Computed values

crystal & symmetry & method & result \\
\hline
O15Pb16Se & Cm, no. 8 & r2SCAN+rVV10 & magnetic moment 0.0 Bohr magnetons per atom \\
Gd2O2Pb & I4/mmm, no. 139 & DFT-HSE06 & calculated energy gap 0.0 eV \\